Calculated properties

When MoWIr4In2 in P4/mmm is calculated with r²SCAN, the formation enthalpy is -0.25 eV per atom. We ran MACE-MPA-0 (machine-learned potential) on plutonium iron boride (PuFe3B2) in P6/mmm and found that its formation enthalpy is -0.34 eV per atom. When the Zr-Ni-Ga compound ZrNiGa in P-62m is calculated with SevenNet-l3i5 (machine-learned potential), the formation enthalpy is -0.66 eV per atom. We ran HSE on the Pd-Cu-In compound PdCuIn2 in P-6m2 and found that its formation enthalpy is -0.22 eV per atom. When ordered Ba0.25Sr0.75PtTe in C2/m is calculated with HSE, the formation enthalpy is -1.29 eV per atom. We ran PET-MAD-S 1.6 (machine-learned potential) on the Ti-Al compound Ti5Al in P-62m and found that its formation enthalpy is -0.17 eV per atom. When C4H10F4PbS2 in P21/c is calculated with DFT-LDA, the formation enthalpy is -0.75 eV per atom. We ran SOGGA on kesterite CdCu2GeSe4 (remark: doubtful: it includes the strain energy of another functional's geometry) and found that its formation enthalpy is -0.26 eV per atom. We ran vdW-DF-C09 on BaFeGeO6 in P312 (remark: doubtful: it includes the strain energy of another functional's geometry) and found that its formation enthalpy is -1.80 eV per atom. When the Co-Au-Cu-In compound CoAuCu2In8 in I4/mmm is calculated with HSE, the formation enthalpy is -0.04 eV per atom. When the Cs-K-Mg-Pb compound CsKMgPb in Ama2 is calculated with GGA-PBEsol, the formation enthalpy is -0.13 eV per atom. When Hf4MoC2N3 in I4mm is calculated with r²SCAN, the formation enthalpy is -1.43 eV per atom.